Simulation summary

We ran r2SCAN+rVV10 on Bi₂O₈Pd₅ (P4̄m2, tetragonal) and found that its bulk elastic modulus is 145 GPa.

When F₆InTl (R3̄, rhombohedral) is calculated with r2SCAN+rVV10, the theoretical electronic band gap is 3.48 eV.

We ran r²SCAN on HfB12 (Fm-3m) and found that its magnetic moment per atom is 0.00 μ_B/atom.

We ran HSE on CaF₇Nb (Imma, orthorhombic) and found that its theoretical electronic band gap is 6.10 eV.

We ran r²SCAN on LiNbO₃ (LN) (P4₂/mnm, tetragonal) and found that its enthalpy of formation is -2.41 eV per atom. In the lab, LiNbO3 (R3c) shows a formation enthalpy of -1338 kJ/mol, or -2.774 eV/atom.

When GaTi₃ (I4/mmm, tetragonal) is calculated with r²SCAN, the ρ is 5.43 g/cm³.

We ran GGA-PBE on BiSbTi₆ (F4₁32, cubic) and found that its bulk elastic modulus is 108 GPa.

When the (001) surface of Nb4O5I10 (C2) (against: water) is calculated with r2SCAN+rVV10, the depth of the valence band maximum below the vacuum level in semilocal DFT is 5.82 eV and the electron affinity χ from a semilocal functional is 4.95 eV.